Computed values

| Formula | Symmetry | Case | Theory | Remark | Result |
|---|---|---|---|---|---|
| Pt6AgSn | P4/mmm | neutral Pt vacancy (next to 4 Ag and 8 Pt), 32-atom cell | r2SCAN | - | density of states within about 0.4 eV of the Fermi energy 0.784 states/eV per atom |
| Rb2IrF6 | Fm-3m | neutral point defect V_Rb, 36-atom supercell | r2SCAN | doubtful: the average over energy may be far from the value at the Fermi level itself, and can even change the other way | density of states within about 0.4 eV of the Fermi energy 0.485 states/eV per atom; spin polarization P close to the Fermi level -96.75 % |
| TaMo2 | I4/mmm | point defect Pb_Mo, 1-in-18 replacement | r2SCAN+rVV10 | - | density of states within about 0.4 eV of the Fermi energy 0.558 states/eV per atom |
| NbW3Mo2C3 | P3m1 | vanadium at the Nb position, 1-in-4 replacement | r2SCAN | - | density of states within about 0.4 eV of the Fermi energy 0.430 states/eV per atom |
| MoVS3Se | P3m1 | - | LDA | - | density of states within about 0.4 eV of the Fermi energy 0.315 states/eV per atom; spin polarization P close to the Fermi level -15.71 %; largest on-site spin moment 0.824 μB |
| SrMgPd5P2 | P4/mmm | neutral Mg-on-P antisite, 36-atom cell | r2SCAN | - | density of states within about 0.4 eV of the Fermi energy 0.334 states/eV per atom |
| CoAl12 | Im-3 | - | LDA | - | density of states within about 0.4 eV of the Fermi energy 0.399 states/eV per atom |
| Lu4B3C4 | P2/m | - | r2SCAN-L | - | density of states within about 0.4 eV of the Fermi energy 0.209 states/eV per atom |
| Mo2P3 | P-6m2 | point defect Se_P (6-fold site), 1-in-21 replacement | PBEsol | - | density of states within about 0.4 eV of the Fermi energy 0.269 states/eV per atom |
| La2Sc2In2O | I4/mmm | neutral point defect V_O, 35-atom supercell | LDA | - | density of states within about 0.4 eV of the Fermi energy 0.786 states/eV per atom |
| beta1-Cu3Al | - | point defect Hg_Al, 1-in-8 replacement | HSE06 | - | density of states within about 0.4 eV of the Fermi energy 0.218 states/eV per atom |
| TiNb3Co7Cu | Cm | - | r2SCAN+rVV10 | - | density of states within about 0.4 eV of the Fermi energy 1.284 states/eV per atom |